Calculated properties

We ran binary-encounter-Bethe (BEB) theory on G0W0 levels//ωB97X-D3(BJ) on gaseous ZnMe(hmds) (name: (bis(trimethylsilyl)amido)(methyl)zinc) (remark: not checked against measurements) and found that its 10 eV total electron ionisation (EI) cross-section is 0.206 Å², its 12 eV total electron ionisation (EI) cross-section is 1.32 Å², its 15 eV total electron ionisation (EI) cross-section is 4.86 Å², its 20 eV total electron ionisation (EI) cross-section is 12.8 Å², its 30 eV total electron ionisation (EI) cross-section is 23.9 Å² and its 50 eV total electron ionisation (EI) cross-section is 32.5 Å².
When gaseous SnMe3Ph (name: trimethyl(phenyl)tin) is calculated with binary-encounter-Bethe (BEB) theory on G0W0 levels//ωB97X-D3(BJ) (remark: not checked against measurements), the 10 eV total electron ionisation (EI) cross-section is 0.369 Å², the 12 eV total electron ionisation (EI) cross-section is 1.88 Å², the 15 eV total electron ionisation (EI) cross-section is 5.05 Å², the 20 eV total electron ionisation (EI) cross-section is 11.6 Å², the 30 eV total electron ionisation (EI) cross-section is 20.7 Å² and the 50 eV total electron ionisation (EI) cross-section is 27.4 Å².
We ran binary-encounter-Bethe (BEB) theory on G0W0 levels//ωB97X-D3(BJ) on gaseous NEt2 (name: diethylaminyl radical) (remark: not checked against measurements) and found that its 10 eV total electron ionisation (EI) cross-section is 0.0379 Å², its 12 eV total electron ionisation (EI) cross-section is 0.355 Å², its 15 eV total electron ionisation (EI) cross-section is 1.54 Å², its 20 eV total electron ionisation (EI) cross-section is 4.61 Å², its 30 eV total electron ionisation (EI) cross-section is 9.29 Å² and its 50 eV total electron ionisation (EI) cross-section is 13.2 Å².
We ran binary-encounter-Bethe (BEB) theory on G0W0 levels//ωB97X-D3(BJ) on gaseous MgF (name: magnesium monofluoride) (remark: not checked against measurements) and found that its 10 eV total electron ionisation (EI) cross-section is 0.416 Å², its 12 eV total electron ionisation (EI) cross-section is 0.789 Å², its 15 eV total electron ionisation (EI) cross-section is 1.42 Å², its 20 eV total electron ionisation (EI) cross-section is 2.38 Å², its 30 eV total electron ionisation (EI) cross-section is 3.43 Å² and its 50 eV total electron ionisation (EI) cross-section is 4.12 Å².
We ran binary-encounter-Bethe (BEB) theory on G0W0 levels//ωB97X-D3(BJ) on gaseous Si(NEt2)(OMe)3 (name: (diethylamino)trimethoxysilane) (remark: not checked against measurements) and found that its 10 eV total electron ionisation (EI) cross-section is 0.214 Å², its 12 eV total electron ionisation (EI) cross-section is 0.845 Å², its 15 eV total electron ionisation (EI) cross-section is 3.46 Å², its 20 eV total electron ionisation (EI) cross-section is 10.1 Å², its 30 eV total electron ionisation (EI) cross-section is 20.2 Å² and its 50 eV total electron ionisation (EI) cross-section is 29.0 Å².
When gaseous Pt(OAc) (name: (acetato)platinum) is calculated with binary-encounter-Bethe (BEB) theory on Hartree-Fock orbitals with an ωB97M-V threshold (remark: not checked against measurements; its ionization threshold is unsure), the 10 eV total electron ionisation (EI) cross-section is 0.172 Å², the 12 eV total electron ionisation (EI) cross-section is 0.676 Å² and the 15 eV total electron ionisation (EI) cross-section is 2.04 Å².
We ran binary-encounter-Bethe (BEB) theory on G0W0 levels//ωB97X-D3(BJ) on gaseous MgCl(SMe) (name: chloro(methanethiolato)magnesium) (remark: not checked against measurements) and found that its 10 eV total electron ionisation (EI) cross-section is 0.177 Å², its 12 eV total electron ionisation (EI) cross-section is 1.03 Å², its 15 eV total electron ionisation (EI) cross-section is 3.15 Å², its 20 eV total electron ionisation (EI) cross-section is 6.54 Å², its 30 eV total electron ionisation (EI) cross-section is 10.7 Å² and its 50 eV total electron ionisation (EI) cross-section is 13.4 Å².
We ran binary-encounter-Bethe (BEB) theory on G0W0 levels//ωB97X-D3(BJ) on gaseous SnHEt (name: ethylhydridotin) (remark: not checked against measurements) and found that its 10 eV total electron ionisation (EI) cross-section is 0.540 Å², its 12 eV total electron ionisation (EI) cross-section is 1.47 Å², its 15 eV total electron ionisation (EI) cross-section is 3.03 Å², its 20 eV total electron ionisation (EI) cross-section is 5.87 Å², its 30 eV total electron ionisation (EI) cross-section is 9.33 Å² and its 50 eV total electron ionisation (EI) cross-section is 11.4 Å².
We ran binary-encounter-Bethe (BEB) theory on G0W0 levels//ωB97X-D3(BJ) on gaseous CrOCl (name: chlorooxochromium) (remark: not checked against measurements) and found that its 10 eV total electron ionisation (EI) cross-section is 0.0178 Å², its 12 eV total electron ionisation (EI) cross-section is 0.143 Å², its 15 eV total electron ionisation (EI) cross-section is 1.15 Å², its 20 eV total electron ionisation (EI) cross-section is 2.99 Å², its 30 eV total electron ionisation (EI) cross-section is 5.44 Å² and its 50 eV total electron ionisation (EI) cross-section is 7.61 Å².
We ran binary-encounter-Bethe (BEB) theory on G0W0 levels//ωB97X-D3(BJ) on gaseous MoCl3(OiPr) (name: trichloro(isopropoxo)molybdenum) (remark: not checked against measurements) and found that its 10 eV total electron ionisation (EI) cross-section is 0.200 Å², its 12 eV total electron ionisation (EI) cross-section is 0.650 Å², its 15 eV total electron ionisation (EI) cross-section is 3.45 Å², its 20 eV total electron ionisation (EI) cross-section is 9.33 Å², its 30 eV total electron ionisation (EI) cross-section is 17.4 Å² and its 50 eV total electron ionisation (EI) cross-section is 23.9 Å².
When gaseous SnCp(OH) (name: (cyclopentadienyl)(hydroxo)tin) is calculated with binary-encounter-Bethe (BEB) theory on G0W0 levels//ωB97X-D3(BJ) (remark: not checked against measurements), the 10 eV total electron ionisation (EI) cross-section is 0.625 Å², the 12 eV total electron ionisation (EI) cross-section is 1.80 Å², the 15 eV total electron ionisation (EI) cross-section is 4.08 Å², the 20 eV total electron ionisation (EI) cross-section is 8.12 Å², the 30 eV total electron ionisation (EI) cross-section is 13.7 Å² and the 50 eV total electron ionisation (EI) cross-section is 18.0 Å².
When gaseous RhCl(OH) (name: chloro(hydroxo)rhodium) is calculated with binary-encounter-Bethe (BEB) theory on G0W0 levels//ωB97X-D3(BJ) (remark: not checked against measurements), the 10 eV total electron ionisation (EI) cross-section is 0.00933 Å², the 12 eV total electron ionisation (EI) cross-section is 0.453 Å², the 15 eV total electron ionisation (EI) cross-section is 2.02 Å², the 20 eV total electron ionisation (EI) cross-section is 4.57 Å², the 30 eV total electron ionisation (EI) cross-section is 7.92 Å² and the 50 eV total electron ionisation (EI) cross-section is 10.7 Å².
We ran binary-encounter-Bethe (BEB) theory on G0W0 levels//ωB97X-D3(BJ) on gaseous SbH2(NHMe) (name: dihydrido(methylamido)antimony) (remark: not checked against measurements) and found that its 10 eV total electron ionisation (EI) cross-section is 0.204 Å², its 12 eV total electron ionisation (EI) cross-section is 0.923 Å², its 15 eV total electron ionisation (EI) cross-section is 2.46 Å², its 20 eV total electron ionisation (EI) cross-section is 5.16 Å², its 30 eV total electron ionisation (EI) cross-section is 8.70 Å² and its 50 eV total electron ionisation (EI) cross-section is 11.1 Å².
We ran binary-encounter-Bethe (BEB) theory on G0W0 levels//ωB97X-D3(BJ) on gaseous EtCpH (name: 1-ethylcyclopentadiene) (remark: not checked against measurements) and found that its 10 eV total electron ionisation (EI) cross-section is 0.388 Å², its 12 eV total electron ionisation (EI) cross-section is 0.966 Å², its 15 eV total electron ionisation (EI) cross-section is 2.85 Å², its 20 eV total electron ionisation (EI) cross-section is 6.87 Å², its 30 eV total electron ionisation (EI) cross-section is 12.8 Å² and its 50 eV total electron ionisation (EI) cross-section is 17.5 Å².
We ran binary-encounter-Bethe (BEB) theory on G0W0 levels//ωB97X-D3(BJ) on gaseous C3H6 (name: propene) (remark: not checked against measurements) and found that its 10 eV total electron ionisation (EI) cross-section is 0.00239 Å², its 12 eV total electron ionisation (EI) cross-section is 0.287 Å², its 15 eV total electron ionisation (EI) cross-section is 0.984 Å², its 20 eV total electron ionisation (EI) cross-section is 2.85 Å², its 30 eV total electron ionisation (EI) cross-section is 5.65 Å² and its 50 eV total electron ionisation (EI) cross-section is 7.89 Å².
When gaseous ZnCpEt (name: (cyclopentadienyl)(ethyl)zinc) is calculated with binary-encounter-Bethe (BEB) theory on G0W0 levels//ωB97X-D3(BJ) (remark: not checked against measurements), the 10 eV total electron ionisation (EI) cross-section is 0.518 Å², the 12 eV total electron ionisation (EI) cross-section is 1.47 Å², the 15 eV total electron ionisation (EI) cross-section is 3.60 Å², the 20 eV total electron ionisation (EI) cross-section is 7.93 Å², the 30 eV total electron ionisation (EI) cross-section is 14.4 Å² and the 50 eV total electron ionisation (EI) cross-section is 19.7 Å².
We ran binary-encounter-Bethe (BEB) theory on G0W0 levels//ωB97X-D3(BJ) on gaseous ScH(OiPr)2 (name: hydridodiisopropoxoscandium) (remark: not checked against measurements) and found that its 10 eV total electron ionisation (EI) cross-section is 0.139 Å², its 12 eV total electron ionisation (EI) cross-section is 1.12 Å², its 15 eV total electron ionisation (EI) cross-section is 3.58 Å², its 20 eV total electron ionisation (EI) cross-section is 9.19 Å², its 30 eV total electron ionisation (EI) cross-section is 17.2 Å² and its 50 eV total electron ionisation (EI) cross-section is 23.8 Å².
We ran binary-encounter-Bethe (BEB) theory on G0W0 levels//ωB97X-D3(BJ) on gaseous GeFI (name: fluoroiodogermylene) (remark: not checked against measurements) and found that its 10 eV total electron ionisation (EI) cross-section is 0.0163 Å², its 12 eV total electron ionisation (EI) cross-section is 1.03 Å², its 15 eV total electron ionisation (EI) cross-section is 2.60 Å², its 20 eV total electron ionisation (EI) cross-section is 4.95 Å², its 30 eV total electron ionisation (EI) cross-section is 7.86 Å² and its 50 eV total electron ionisation (EI) cross-section is 9.70 Å².
When gaseous Ga(NH2) (name: amidogallium) is calculated with binary-encounter-Bethe (BEB) theory on G0W0 levels//ωB97X-D3(BJ) (remark: not checked against measurements), the 10 eV total electron ionisation (EI) cross-section is 0.258 Å², the 12 eV total electron ionisation (EI) cross-section is 0.889 Å², the 15 eV total electron ionisation (EI) cross-section is 1.73 Å², the 20 eV total electron ionisation (EI) cross-section is 3.10 Å², the 30 eV total electron ionisation (EI) cross-section is 4.80 Å² and the 50 eV total electron ionisation (EI) cross-section is 6.17 Å².
When gaseous AuMe3 (name: trimethylgold) is calculated with binary-encounter-Bethe (BEB) theory on G0W0 levels//ωB97X-D3(BJ) (remark: not checked against measurements), the 10 eV total electron ionisation (EI) cross-section is 0.277 Å², the 12 eV total electron ionisation (EI) cross-section is 0.912 Å², the 15 eV total electron ionisation (EI) cross-section is 2.85 Å², the 20 eV total electron ionisation (EI) cross-section is 6.79 Å², the 30 eV total electron ionisation (EI) cross-section is 12.1 Å² and the 50 eV total electron ionisation (EI) cross-section is 16.2 Å².
We ran binary-encounter-Bethe (BEB) theory on G0W0 levels//ωB97X-D3(BJ) on gaseous HtBu-amd (name: N,N'-di-tert-butylacetamidine) (remark: not checked against measurements) and found that its 10 eV total electron ionisation (EI) cross-section is 0.544 Å², its 12 eV total electron ionisation (EI) cross-section is 1.36 Å², its 15 eV total electron ionisation (EI) cross-section is 4.56 Å², its 20 eV total electron ionisation (EI) cross-section is 12.2 Å², its 30 eV total electron ionisation (EI) cross-section is 23.2 Å² and its 50 eV total electron ionisation (EI) cross-section is 32.2 Å².
We ran binary-encounter-Bethe (BEB) theory on G0W0 levels//ωB97X-D3(BJ) on gaseous Cr(CO)5(PF3) (name: pentacarbonyl(trifluorophosphine)chromium) (remark: not checked against measurements) and found that its 10 eV total electron ionisation (EI) cross-section is 0.419 Å², its 12 eV total electron ionisation (EI) cross-section is 0.971 Å², its 15 eV total electron ionisation (EI) cross-section is 1.88 Å², its 20 eV total electron ionisation (EI) cross-section is 5.48 Å², its 30 eV total electron ionisation (EI) cross-section is 13.0 Å² and its 50 eV total electron ionisation (EI) cross-section is 20.6 Å².
We ran binary-encounter-Bethe (BEB) theory on G0W0 levels//ωB97X-D3(BJ) on gaseous ZnEt2(OH2) (name: aquadiethylzinc) (remark: not checked against measurements) and found that its 10 eV total electron ionisation (EI) cross-section is 0.318 Å², its 12 eV total electron ionisation (EI) cross-section is 0.925 Å², its 15 eV total electron ionisation (EI) cross-section is 2.80 Å², its 20 eV total electron ionisation (EI) cross-section is 6.57 Å², its 30 eV total electron ionisation (EI) cross-section is 12.2 Å² and its 50 eV total electron ionisation (EI) cross-section is 16.9 Å².
When gaseous GeHEt (name: ethylhydridogermanium) is calculated with binary-encounter-Bethe (BEB) theory on G0W0 levels//ωB97X-D3(BJ) (remark: not checked against measurements), the 10 eV total electron ionisation (EI) cross-section is 0.358 Å², the 12 eV total electron ionisation (EI) cross-section is 1.08 Å², the 15 eV total electron ionisation (EI) cross-section is 2.46 Å², the 20 eV total electron ionisation (EI) cross-section is 5.04 Å², the 30 eV total electron ionisation (EI) cross-section is 8.40 Å² and the 50 eV total electron ionisation (EI) cross-section is 10.6 Å².
We ran binary-encounter-Bethe (BEB) theory on G0W0 levels//ωB97X-D3(BJ) on gaseous FeBr2(CO)4 (name: dibromotetracarbonyliron) (remark: not checked against measurements) and found that its 10 eV total electron ionisation (EI) cross-section is 0.177 Å², its 12 eV total electron ionisation (EI) cross-section is 1.63 Å², its 15 eV total electron ionisation (EI) cross-section is 4.12 Å², its 20 eV total electron ionisation (EI) cross-section is 8.16 Å², its 30 eV total electron ionisation (EI) cross-section is 15.2 Å² and its 50 eV total electron ionisation (EI) cross-section is 21.3 Å².